{"formula": "Li2AlRhS4 (lithium aluminum rhodium sulfide)", "sg": "P-3m1", "xc": "r²SCAN", "net magnetic moment μ [Bohr magnetons per atom]": 0.0}
{"formula": "CuO", "sg": "Cccm", "xc": "r²SCAN", "largest altermagnetic band splitting [eV]": 0.59, "avg. altermagnetic splitting ΔE_avg [eV]": 0.166, "altermagnetic (AM) stabilisation energy ΔE = min(E_non-AM) − min(EAM) [meV per magnetic atom]": 6.1}
{"formula": "Bi4O5Se", "sg": "C2/c", "xc": "r2SCAN+rVV10", "net magnetic moment μ [Bohr magnetons per atom]": 0.0}
{"formula": "Be3Ga2B2S9", "sg": "P1", "xc": "HSE", "calculated electronic band gap [eV]": 3.7}
{"formula": "Fe7CoN (iron cobalt nitride)", "sg": "I-4m2", "xc": "r²SCAN", "crystal density [g/cm^3]": 7.66, "ΔE vs. competing phases [meV atom⁻¹]": 33, "cohesion energy [eV per atom]": 4.76, "density of states at the Fermi level [per eV per atom]": 0.42}
{"formula": "NaMoO2 (sodium molybdenum oxide)", "sg": "P-1", "xc": "r2SCAN+rVV10", "V/N [Å³ per atom]": 10}
{"formula": "Ba2PbTiO6 (barium lead titanium oxide)", "sg": "P4/mmm", "xc": "HSE", "calculated Eg (direct) [eV]": 1.66, "crystal density [g/cm^3]": 7.38}
{"formula": "Ba4ThSb2Se3", "sg": "R3m", "xc": "r2SCAN+rVV10", "E_form [eV per atom]": -1.9}
{"formula": "V3Si5P", "sg": "C2", "xc": "r²SCAN", "V/N [Å³ per atom]": 12}
{"formula": "K2ScInSe4 (potassium scandium indium selenide)", "sg": "P2/m", "xc": "r2SCAN+rVV10", "V/N [Å³ per atom]": 27}
{"formula": "CdI (cadmium iodide)", "sg": "P-3m1", "xc": "r2SCAN+rVV10", "calculated electronic band gap [eV]": 2.2}
{"formula": "Ba5(O2)4(OH)2", "sg": "P1", "xc": "r²SCAN", "V/N [Å³ per atom]": 16}